DFT results

gas-phase reaction W(NtBu)2I2 → W(NtBu)2I + I by PBE0-D3(BJ) → W-I distance to the leaving ligand in the reactant 2.636 Å, total Wiberg-Mayer bond order to the leaving ligand 0.86, relaxed force constant of the bond that breaks 182 N/m, Bader charge on the leaving ligand in the reactant -0.45 e, electronic dissociation energy to unrelaxed fragments 368 kJ/mol